Computed values

Q: What does r2SCAN meta-GGA give for orthorhombic ordered Hf₀.₅Ti₁.₅N (100) (No. 38) (slab: large)?
A: The r2SCAN-calculated chlorine adsorption energy ΔE_Cl is -3.514 eV.

Task: estimate the r2SCAN meta-GGA result for monoclinic Gd₅Ru₂O₁₂ (112̄) (No. 12).
Answer: r2SCAN-calculated chlorine adsorption energy ΔE_Cl -0.68 eV

Task: estimate the r2SCAN meta-GGA result for tetragonal HfCuSiAs (No. 129) (remark: −2.11 eV on another face).
Answer: r2SCAN-calculated chlorine adsorption energy ΔE_Cl -1.64 eV

Q: What does r2SCAN meta-GGA give for Ti8N5 (P-4m2) (remark: −2.98 eV on another face)?
A: The r2SCAN-calculated chlorine adsorption energy ΔE_Cl is -2.702 eV.

Q: What does r2SCAN meta-GGA give for orthorhombic Ti₃GaO (130) (No. 63) (slab: large)?
A: The r2SCAN-calculated chlorine adsorption energy ΔE_Cl is -2.95 eV.

Q: What does r2SCAN meta-GGA give for H-phase Ti₂AlN (101̄0)?
A: The r2SCAN-calculated chlorine adsorption energy ΔE_Cl is -2.302 eV.

Task: estimate the r2SCAN meta-GGA result for monoclinic ordered Hf₀.₅Ti₂.₅N₂ (100) (No. 12).
Answer: r2SCAN-calculated chlorine adsorption energy ΔE_Cl -2.642 eV

Q: What does r2SCAN meta-GGA give for η-Ti₃NiAl₂N (111)?
A: The r2SCAN-calculated chlorine adsorption energy ΔE_Cl is -3.069 eV.

Task: estimate the r2SCAN meta-GGA result for the (111) surface of CaYAl4 (F-43m) (slab: large).
Answer: r2SCAN-calculated chlorine adsorption energy ΔE_Cl -2.65 eV

Task: estimate the r2SCAN meta-GGA result for monoclinic DyNi₃As₂ (113̄) (No. 12) (slab: large).
Answer: r2SCAN-calculated chlorine adsorption energy ΔE_Cl -2.00 eV, r²SCAN adsorption energy of OH -1.20 eV and atomic chlorine adsorption energy minus OH adsorption energy from the r²SCAN meta-GGA -0.792 eV

Task: estimate the r2SCAN meta-GGA result for monoclinic ScZn₁₁Al (110) (No. 12) (slab: large).
Answer: r2SCAN-calculated chlorine adsorption energy ΔE_Cl -1.82 eV, r²SCAN adsorption energy of OH -1.59 eV and atomic chlorine adsorption energy minus OH adsorption energy from the r²SCAN meta-GGA -0.222 eV

Q: What does r2SCAN meta-GGA give for orthorhombic TlCu₂O₂ (110) (No. 74)?
A: The r2SCAN-calculated chlorine adsorption energy ΔE_Cl is -0.59 eV.

Task: estimate the r2SCAN meta-GGA result for rhombohedral MnCo₂Al₄ (112̄0) (No. 166) (slab: large).
Answer: r2SCAN-calculated chlorine adsorption energy ΔE_Cl -1.54 eV

Task: estimate the r2SCAN meta-GGA result for B1 HfN (100).
Answer: r2SCAN-calculated chlorine adsorption energy ΔE_Cl -2.834 eV

Task: estimate the r2SCAN meta-GGA result for the (11-20) surface of Mn2Al5 (P63/mmc) (slab: large).
Answer: r2SCAN-calculated chlorine adsorption energy ΔE_Cl -1.56 eV

Q: What does r2SCAN meta-GGA give for the (001) surface of Nb3Al (Cmcm) (slab: large)?
A: The r2SCAN-calculated chlorine adsorption energy ΔE_Cl is -2.60 eV, the r²SCAN adsorption energy of OH is -2.11 eV and the atomic chlorine adsorption energy minus OH adsorption energy from the r²SCAN meta-GGA is -0.496 eV.